With HSE06 hybrid DFT, we obtain for Vac_Ag^{×} (5-fold site) in LaAg2Al2 (P4/nmm) (cell size N_atoms = 40) a mean density of states in a window of roughly ±0.4 eV centred on E_F of 0.481 states/eV per atom.
With optB88-vdW, we obtain for Pd_Zn^{×} in Ca2Pd3Zn (R-3m) (cell size N_atoms = 24) a mean density of states in a window of roughly ±0.4 eV centred on E_F of 0.363 states/eV per atom.
Calculations on Ti2CuPtAl4 (P4/mmm) with RPA@r2SCAN yield a ΔE_mix vs. P4/mmm TiCuAl2 and P4/mmm TiPtAl2 of -37.01 meV/atom.
Calculations on Mn substituting for Cu (site 1 of 4) in Pt4PdCu7 (P-3m1) (14.3% Mn) with DFT (PBEsol) yield a mean density of states in a window of roughly ±0.4 eV centred on E_F of 0.576 states/eV per atom, a degree of spin polarisation around E_F of 4.31 %, a total magnetic moment per cell of 3.892 μ_B and a highest spin moment of any atom of 3.417 μ_B.
Calculations on SrMn2Ge2 (I4/mmm) with PBEsol+DMFT yield a maximum PM-phase persistent d-shell moment of 3.445 μ_B and a largest instantaneous d-electron local moment of 3.610 μ_B.
With r2SCAN+SOC, we obtain for Zr8N2O (C2/m) a mean density of states in a window of roughly ±0.4 eV centred on E_F of 0.564 states/eV per atom.
With r2SCAN+D3(BJ), we obtain for a freestanding sheet of Ag2HfCl6 (P-31m) (1-layer-thick film) an E_vac − E_CBM of 4.07 eV.
Calculations on Rb_Ba in BaSrPt2Ga2 (P-3m1) (sublattice concentration 1/4) with HSE06 hybrid DFT yield a mean density of states in a window of roughly ±0.4 eV centred on E_F of 0.535 states/eV per atom.
Calculations on a neutral Si-on-Ta antisite (9-fold site) in Ta2Si (Pnma) (24-atom cell, Si-rich) with r2SCAN meta-GGA yield a defect formation energy of 1.86 eV.
Calculations on FeCo5 (110) (P4/mmm) (film 6.9 angstroms in thickness) with DFT (PBEsol) yield a net magnetic moment μ of 1.86 μB per atom.
Calculations on LaNbPO (100) (P4/nmm) (film 8.0 angstroms in thickness) with r2SCAN meta-GGA yield an average nearest-neighbor distance of 2.389 Å, a slab thickness between the outermost nuclei of 6.122 Å and a minimum atomic pair distance r_min of 2.268 Å.
With PET-OMat-S (machine-learned potential), we obtain for Hf_Zr in Zr3Zn3N (Fd-3m) (sublattice concentration 1/12) a ΔE_sub of 0.11 eV.
With PET-OMat-S (machine-learned potential), we obtain for Sc3CuAl2 (P4/mmm) a bulk modulus K of 79 GPa.
Calculations on MgCdS2 (010) (Pmmn) (film 7.9 angstroms in thickness) with r2SCAN meta-GGA yield a surface formation energy of 0.46 J/m2.
With rVV10, we obtain for the (111) surface of RhNi3 (Pm-3m) (4.1 Å film) a net magnetic moment μ of 0.85 μB per atom.
With optB88-vdW, we obtain for Ni_Co^{×} in CoPtNi3Al3 (P4mm) (cell size N_atoms = 32) a mean density of states in a window of roughly ±0.4 eV centred on E_F of 0.685 states/eV per atom.
Calculations on La_In^{×} in LaY2InO (P4/mmm) (supercell size: 30 atoms, reference: pure elements) with r2SCAN+rVV10 yield a defect formation energy of 2.54 eV.
Calculations on In_Ti (site 1 of 6) in Magnéli phase Ti5O9 (sublattice concentration 1/10) with HSE06 hybrid DFT yield a mean density of states in a window of roughly ±0.4 eV centred on E_F of 0.064 states/eV per atom, a degree of spin polarisation around E_F of 69.17 %, a total magnetic moment per cell of 3 μ_B and a highest spin moment of any atom of 0.525 μ_B.
Calculations on Ag_Mg in MgCdZn2Se4 (I-42m) (sublattice concentration 1/5) with r2SCAN meta-GGA yield a unit-cell parameter a of 5.805 Å, a c-axis lattice parameter of 11.89 Å, an average nearest-neighbor distance at the 4-coordinate dopant site of 2.603 Å and a relative change in volume per atom of 0.002 %.
Calculations on Mg3ZnCd2Se3Te3 (Cm) with HSE06 hybrid DFT yield an effective mass of electrons of 0.16 m_e.
Calculations on MgCdZn2Te4 (P3m1) with DFT (PBEsol) yield a volume per atom of 30.8 Å³/atom.
With r2SCAN+rVV10, we obtain for Sc3Ir2Co (Cmmm) (remark: doubtful: it includes the strain energy of another functional's geometry) a ΔH_f of -0.88 eV per atom.
With MS-B86bl, we obtain for Pt_Fe^{×} in HfFe4Pt (F-43m) (supercell size: 24 atoms, reference: pure elements) (remark: doubtful: it includes the strain energy of another functional's geometry) a defect formation energy of -0.96 eV.
Calculations on Pd3NiSb8 (0001) (R-3) (film 11.1 angstroms in thickness) with r2SCAN meta-GGA yield a work function of 4.53 eV.
Calculations on La3RuIn (P63/mmc) with PET-OMat-S (machine-learned potential) yield a volume per atom of 30.7 Å³/atom.
Calculations on Ni_Cu^{×} in NiAgCu2 (P4/mmm) (cell size N_atoms = 32) with r2SCAN meta-GGA yield a mean radial shift ⟨Δr⟩ of the defect's first neighbours (negative if inward) of -0.010 Å and a max. displacement of host atoms of 0.013 Å.
Calculations on S_Se^{×} (site 5 of 5) in Hf5S3Se5Te2 (P3m1) (supercell size: 45 atoms, reference: pure elements) with r2SCAN+D3(BJ) yield a defect formation energy of -0.47 eV.
Calculations on PdTa2S4Se2 (C2/m) with MS1 (remark: doubtful: it includes the strain energy of another functional's geometry) yield a ΔH_f of -0.78 eV per atom.
With HSE06 hybrid DFT, we obtain for Sr_i^{×} in SrLaAs2O8 (I-4) (supercell size: 24 atoms, reference: pure elements) (remark: doubtful: it includes the strain energy of another functional's geometry) a defect formation energy of -6.43 eV.
Calculations on Ba8Pt3S (R-3m) with DFT (PBEsol) yield a C33 of 19.05 GPa, a C44 of 3.45 GPa and a Poisson's ratio (Hill) of 0.319.
Calculations on Ge_Ga (site 4 of 6) in Ga6N3As2Sb (Cm) (sublattice concentration 1/18) with r2SCAN meta-GGA yield a ΔE_sub of 0.60 eV.
Calculations on the (010) surface of InNbO4 (P2/c) (11.6 Å film) with DFT (PBEsol) yield a surface formation energy of 0.79 J/m2.